First-principles data

In1 Ir2 Pb1 [P4/mmm], in the unit cell of Ir2InGa by hybrid DFT (HSE06) -> DOS within ~0.2 eV of E_F 0.226 states/eV per atom
Lu1 Se4 Ta1 [P2/c] by hybrid DFT (HSE06) -> average distance from the Se site to the atoms in its nearest-neighbour shell 2.522 Å